Calculated properties

| Compound | Space group | Case | Method | Result |
|---|---|---|---|---|
| GaAlY₂O₆ | P2₁/c, No. 14 | - | r²SCAN | effective mass of electrons 0.51 m_0 |
| Pb₃MgS₂Se₂ | R3̄m, No. 166 | (101̄0)-oriented surface, film thickness 3.6 Å | r²SCAN | surface formation energy 0.44 J/m² |